At the r2SCAN+rVV10 level, Sc6WO12 (scandium tungsten oxide) (R-3) shows a net magnetization of 0.0 μB per atom.
At the r²SCAN level, the (001) face of BaScGe (barium scandium germanide) (P4/nmm) shows a WF of 2.4 eV.
According to r²SCAN, CaY7Si8Te24 (R3) has a formation energy of -0.9 eV atom⁻¹.
At the r²SCAN level, the (001) face of Mg2Nb5Ir5Zn3Sb2 (Imm2) (remark: may be polar) shows an E_surf of 1.8 J/m².
According to r²SCAN, Rh2Ag3Zn3 intermetallic (Pmma) has a net magnetization of 0.0 μB per atom.
At the r²SCAN level, KNb2O4 (potassium niobium oxide) (Pmmn) shows an atomic volume of 15 Å³/atom.
According to r2SCAN, against HSE06's band edges, Cs on Ba's site in BaO (P63/mmc) has a dopant acceptor level above the VBM of 0.46 eV and a depth ΔE of the deepest defect level from the closer of Ec and Ev of 0.46 eV.
At the r²SCAN level, Hf10RuSb5 (hafnium ruthenium antimonide) (I422) shows a net magnetization of 0.0 μB per atom.
According to r²SCAN, the (311) surface of Li2CuSnBS5 (C2221) (remark: may be polar) has an E_surf of 0.5 J/m².
According to r²SCAN, CoGaGe (cobalt gallium germanide) (Pnma) has an incompressibility of 132 GPa.
At the r²SCAN level, Ni17CuSn4Se4 (nickel copper tin selenide) (P4mm) (remark: the magnetic order is undecided) shows a net magnetization of 0.0 μB per atom.
At the r²SCAN level, Mg2Ti2N (magnesium titanium nitride) (P-3m1) shows an atomic volume of 16 Å³/atom.
According to r²SCAN, K3TaO4 (potassium tantalum oxide) (Pmn2_1) has a ρ of 3.48 g cm⁻³, an E_hull (compound itself excluded from the hull) of 23 meV/atom and a cohesive energy of the solid of 5.17 eV atom⁻¹.
According to r²SCAN, LiNi3Al2 (P-3m1) has a formation energy of -0.5 eV atom⁻¹.
At the r²SCAN level, Pd5Tl3 (P-3m1) shows a formation energy of -0.2 eV atom⁻¹.
According to HSEsol, ZnBeSi2N4 (Pc) has a calculated E_gap of 6.2 eV.